A (10-10)-oriented surface of Cu1 Te2 Ti6 (P-62m) (18.3 Å thick film) was studied in HISS (remark: doubtful: it includes the strain energy of another functional's geometry), where its surface energy σ equals 1.6 J/m^2. Cs2 S4 Sr1 Zn2 (C2/m) was studied in r2SCAN, where its me* equals 0.31 m_0.